Task: estimate the GGA-PBEsol result for Sr3Ga4 (space group Immm, no. 71).
Answer: computed E_gap 0.00 eV